DFT results

Within DFT-LDA, ordered InSe0.75S0.25 [Pm-3m] (remark: doubtful: it includes the strain energy of another functional's geometry) is found to have an energy of mixing from InSe and InS in the Fm-3m structure of 7.248 meV/atom.